* BAs$_3$N (P$\bar{3}$): r²SCAN crystallographic density D$_x$ 4.54 g/cc, decomposition energy (negative if stable) 18 meV per atom, cohesive energy per atom 4.45 eV per atom, DOS(E$_F$) 0.06 per eV per atom
* Ba(O$_2$)$_2$ (R$\bar{3}$m): r2SCAN+rVV10 crystallographic density D$_x$ 4.71 g/cc, cohesive energy per atom 4.03 eV per atom, DOS(E$_F$) 0.201 per eV per atom
* Ta$_2$WO$_8$ (Cmm2): r²SCAN modulus of elasticity in shear 114 GPa, Young's modulus (Y) 294 GPa
* Cs$_3$AgCu$_2$Te$_2$S (Cmcm): r2SCANh heat of formation -0.83 eV per atom
* LiCuMgSiS$_4$ (P2$_1$): r2SCAN, without spin-orbit coupling, over all directions electron effective mass m* 0.58 m_e
* CdTi$_4$(AsO$_4$)$_6$ (R$\bar{3}$): r²SCAN modulus of elasticity in shear 43 GPa, Young's modulus (Y) 104 GPa
* Mg3(BO3)2 (Pnnm), (011) surface: r²SCAN ionization energy 6.63 eV
* GaS (P4$_2$/m): r2SCAN+rVV10 effective hole mass m$_h$* along the direction of smallest mass 4.64 m_e, energy separation between the VBM and the opposite-spin valence band edge 0.00 eV, separation ΔE between the top valence band and the next lower band at the hole band edge 0.41 eV
* CoGa(BO3)2 (R-3): r²SCAN heat of formation -2.11 eV per atom
* Ni$_{10}$Zn$_8$PbBi$_2$ (I4/mmm): r²SCAN crystallographic density D$_x$ 9.51 g/cc, decomposition energy (negative if stable) 48 meV per atom, cohesive energy per atom 3.27 eV per atom, DOS(E$_F$) 0.38 per eV per atom
* Al$_2$GeTe (I$\bar{4}$2d): HSE heat of formation -0.28 eV per atom
* ordered Ta$_{0.75}$Nb$_{0.25}$O$_5$As (P2$_1$): r²SCAN crystallographic density D$_x$ 4.95 g/cc, decomposition energy (negative if stable) 0 meV per atom, cohesive energy per atom 5.72 eV per atom
* Th$_2$TiN$_4$ (Cmce): r²SCAN crystallographic density D$_x$ 9.69 g/cc, decomposition energy (negative if stable) -48 meV per atom, cohesive energy per atom 6.95 eV per atom
* cubic perovskite LaAlO$_3$: HSE calculated E$_{gap}$ 4.88 eV [experimental value: LaAlO3 (perovskite): band gap = 5.6 eV (d-state bandgap)]
* MgHfSe$_3$ (P$\bar{3}$1m): r²SCAN heat of formation -1.46 eV per atom
* MnCoSn4 (I422): r²SCAN heat of formation 0.06 eV per atom
* BaLa$_6$Al$_2$ThN$_6$ (Amm2): r²SCAN crystallographic density D$_x$ 6.59 g/cc, cohesive energy per atom 5.42 eV per atom, DOS(E$_F$) 0.393 per eV per atom
* IrCuGa$_2$ (Cmme): r²SCAN crystallographic density D$_x$ 12.08 g/cc, decomposition energy (negative if stable) 13 meV per atom, cohesive energy per atom 4.53 eV per atom, DOS(E$_F$) 0.10 per eV per atom
* LaCr$_4$C$_4$ (I4/m): r²SCAN total magnetic moment per atom 0.00 μB per atom
* GaPO4 (P21/c), no spin: r2SCAN+rVV10 heat of formation -2.30 eV per atom [experimental value: GaPO4 (trigonal, P3121): formation enthalpy = -1413 kJ/mol]
* Na$_9$Li$_3$BiNb$_3$O$_{16}$(11$\bar{2}$0) surface (R3m): r²SCAN surface energy per unit area 0.80 J/m^2
* Y$_3$W$_2$SbO$_{12}$ (P2): HSE calculated smallest valence-to-conduction band separation at the same k-point 2.95 eV
* alpha-Co2P2O7 (P21/c): r2SCAN+U total magnetic moment per atom 0.00 μB per atom
* monoclinic InSe (C2/m): r2SCAN+rVV10 crystallographic density D$_x$ 6.04 g/cc, decomposition energy (negative if stable) 14 meV per atom, cohesive energy per atom 3.31 eV per atom [experimental value: InSe (phase not stated): density = 5560 kg/m³]